r²SCAN + spin-orbit coupling predicts that orthorhombic Fe5Ni6Ir [Immm, #71] has a μ_orb of Ir (spins ∥ c) of 0.108 μB and an orbital magnetic moment of iridium with spins along the b axis of 0.101 μB.